Computed values

PBEsol predicts that matlockite-type BaFI(100) surface (6.9 Å film) has a specific surface energy of 0.39 J/m2.